C (space group Fd-3m), W on C's site, charge 0, spin 1, about Td symmetry, nucleus: C with 4 C at 1.50 to 1.56 Å, 2.59 Å from the atom with the most spin, mean of 12 alike by DFT-HSE06 -> ¹³C Fermi contact term a 24.5 MHz, b(¹³C) (where A∥ = a + 2b) 1.65 MHz, site spin magnetisation (Voronoi-cell integration) 0.028 electrons, net s-electron spin within the atom's projector augmented-wave sphere 0.007 electrons, site-projected net spin of p character (PAW sphere) 0.013 electrons
4H-SiC (space group P63mc), defect pair of a vanadium-on-Si substitution and a Sc-on-Si substitution, 4H polytype, charge +1, spin 1/2, on the quasi-cubic site of Si and the quasi-cubic site of Si, about C1 symmetry, nucleus: C with 4 Si at 1.88 to 1.90 Å, 2.81 Å from the atom with the most spin, the higher in isotropic coupling's size of 2 such by PBEsol on HSE06 geometries -> ¹³C Fermi contact term a 8.35 MHz, b(¹³C) (where A∥ = a + 2b) 7.34 MHz, site spin magnetisation (Voronoi-cell integration) 0.068 electrons